Simulation summary

- the reaction CH3CHCH2* → CH2CHCH2* + H* on N/Ti-terminated TiN(100): harmonic transition-state theory on RPBE//rev-vdW-DF2 (remark: the reactant is unbound in this method, so this means little) 200 °C forward rate constant, log10(k/s⁻¹) -0.4, 300 °C forward rate constant, log10(k/s⁻¹) 1.7, 400 °C forward rate constant, log10(k/s⁻¹) 3.2
- grain-boundary diffusion of P in the fcc Rh Σ5 (001) twist boundary: RPBE (remark: the same calculation in r2SCAN missed its lab check) relative energy of substitutional P, referenced to the most stable P state there 0.11 eV, ΔE(P_Rh–V_Rh) vs. the lowest-energy P configuration there 0.83 eV, interstitial or interstitialcy P defect energy, with the most stable P state there as zero 0.00 eV
- amorphous InGaZnO4 (cooled at 3 K/ps), O atom (bonded to 1 In, 1 Ga and 2 Zn; 3.41 Å from the defect) at an O vacancy with one H 2.2 Å away (charge -1; as H on metal; the missing O was bonded to 1 In, 1 Ga and 2 Zn; the metals nearest to the vacant site are Ga at 1.7 Å, Zn at 1.8 Å, Zn at 2.3 Å, In at 2.4 Å and Zn at 2.9 Å): LAK on r2SCAN geometries (remark: such values missed their lab check; a learned potential made the glass; metals trap two of the electrons, and in HSE06 such forms are almost never as stable as charge +1) ¹⁷O quadrupolar coupling constant C_Q 1.79 MHz
- F in-diffusion at Sc-terminated ScSi(010), c shortest, b longest axis, 1.7 F nm⁻², surface minimum → subsurface minimum no more than 2.15 Å deep: BEEF-vdW on rescaled rev-vdW-DF2 geometries (remark: not checked against measurements; the saddle leads to a state with a displaced host atom) overall barrier height excluding zero-point energy 3.72 eV